Computed values

Within r2SCAN, a substitutional Ca impurity at the Al site (CaAl) in InAl3As4 [P-43m, no. 215] (chemically ordered alloy) is found to have a QTAIM charge of the Ca atom with the defect in the -1 charge state of 1.41 e.